First-principles data

| Crystal | Case | Functional | Remark | Result |
|---|---|---|---|---|
| InGaZnO$_4$ (amorphous, low density, 5.24 g/cm³) | O atom (bonded to 1 In and 2 Ga; 3.63 Å from the defect) at interstitial H (charge -1; as a hydroxyl; nearest metals Ga at 2.5 Å, In at 2.6 Å, Zn at 2.8 Å, In at 3.0 Å and In at 3.1 Å) | HSE06 on r2SCAN geometries | such values missed their lab check; a learned potential made the glass; metals trap two of the electrons, and in HSE06 such forms are almost never as stable as charge +1 | NQCC C_Q for ¹⁷O 5.53 MHz |
| amorphous In-Ga-Zn oxide (In:Ga:Zn = 4:1:1) | O atom (bonded to 2 In and 1 Ga; 3.07 Å from the defect) at interstitial H (charge -1; as a hydroxyl; nearest metals Ga at 2.4 Å, In at 2.6 Å, In at 2.7 Å, In at 2.8 Å and In at 3.2 Å) | r2SCAN | such values missed their lab check; a learned potential made the glass; metals trap two of the electrons, and in HSE06 such forms are almost never as stable as charge +1; includes a lasting rearrangement of the glass | NQCC C_Q for ¹⁷O 5.71 MHz; asymmetry parameter η of the electric field gradient tensor 0.14 |